DFT results

| Crystal | Symmetry | System | Functional | Result |
|---|---|---|---|---|
| BiO4Ta | P-1 | Fe interstitial defect | r²SCAN, against HSE06's band edges | donor CTL below the CB minimum 0.96 eV; depth ΔE of the deepest defect level from the closer of Ec and Ev 1.67 eV |
| BiIn4Te3 | I4/mmm | H interstitial defect | r²SCAN+rVV10 | single-atom hydrogen binding energy in the host -0.85 eV; volume change on inserting one H atom 12.6 Å^3; change in total magnetic moment of the cell on adding one H atom 0.00 μB |